compound; space group; functional; spin splitting at the valence edge in r2SCAN [meV]; Rashba coefficient of the valence edge in r2SCAN [eV Å]; spin splitting at the conduction edge in r2SCAN [meV]; Rashba coefficient of the conduction edge in r2SCAN [eV Å]; valley splitting of the valence edge in r2SCAN [meV]
ClPaSe2; P2_1/m; r2SCAN with spin-orbit coupling; 0.000; 0.00; 0.000; 0.00; 0.000